DFT results

| crystal | case | theory | density of states N(E) averaged over approximately EF ± 0.4 eV [states/eV per atom] |
|---|---|---|---|
| MoHfSe2Te2 | 2D sheet | DFT (PBEsol) | 0.605 |